Simulation summary

[AM05] ZrHf3O8 in Pmmm, neutral oxygen vacancy defect (VO) (site 1 of 4), 24-atom cell, μi = μi(pure element): formation energy E_f = 7.11 eV
[PBE+D3(BJ)] MgH4ZnO4 in P2/m, free-standing 2D crystal, 2 layers thick: cleavage energy Ecl = 0.60 J/m²
[DFT (PBE)] HfNbC2 (11-20) in R-3m, 8.0 Å thick film: γ_surf = 3.24 J/m²
[HSE06@PBE] BiSb3TeSe5, sheet: ionization potential = 5.64 eV
[r2SCAN meta-GGA] Y2C2IBr, S substituting for Br in a sheet, 1 in 4: D(E) averaged from about 0.4 eV below to about 0.4 eV above EF = 0.223 states/eV per atom
[DFT-LDA] WMoN2 in P3m1, neutral nitrogen vacancy defect (VN) (next to 1 Mo and 3 W), 36-atom cell, μi = μi(pure element): formation energy E_f = 1.83 eV
[DFT-LDA] MnCoNi2 in Pmmm, (110) surface, 5.9 Å film (remark: not the ground state; doubtful): net spin moment = 1.46 μB per atom
[DFT (PBEsol)] TiCoNi2Al2 (010) in Amm2, 8.1 Å thick film: work function Φ = 4.59 eV
[rigid-ion Morse (force field)] GeSiO4 (001) in P21/c, 4.7 Å thick film: γ_surf = 1.69 J/m²
[PET-OMAD-S (machine-learned potential)] CuPt-ordered In2PAs in R3m: atomic volume = 26.8 Å3/atom
[r2SCAN meta-GGA] Sc2InN3 (10-10) in P-3m1, 11.1 Å thick film: ionization potential = 3.74 eV
[MACE-MPA-0+D3(BJ) (machine-learned potential)] ScAlO3 in R3c: elastic stiffness c44 = 105.7 GPa, Hill-averaged Poisson ratio = 0.259